compound	case	functional	remark	result
interstitial Ga near the a-SiO2/a-InGaZnO4 interface in structure model 2	d = 2.3 Å from interface 2 into a-SiO2, bonding: 4 O (q = +3), 1 O (q = +1)	r²SCAN	one site in one model; one charge is only metastable; not converged with the cell's size; its depth differs with its charge; the same calculation in HSE06 missed its lab check	E_t − E_v (+3/+2), a-InGaZnO4 1.86 eV
carbon on the oxygen site near the interface of a-HfO2 on a-InGaZnO4	distance from interface 1 into the amorphous InGaZnO4: 3.1 Å	r²SCAN	one site in one model; one charge is only metastable; the glass itself may hold the carrier; includes a wider rearrangement of the stack; its depth differs with its charge; the same calculation in HSE06 missed its lab check	E_t − E_v (+4/+3), a-InGaZnO4 2.04 eV; E_t − E_v (+3/+2), a-InGaZnO4 1.80 eV
N on O's site with added F near the interface of amorphous Al2O3 on amorphous InGaZnO4	0.2 Å into the amorphous InGaZnO4 from interface 1	TASK	one site in one model; the glass itself may hold the carrier; includes a wider rearrangement of the stack; its depth differs with its charge; the same calculation in HSE06 missed its lab check	E_t − E_v (+4/-1), a-InGaZnO4 1.52 eV; E_t − E_v (+4/-2), a-InGaZnO4 1.51 eV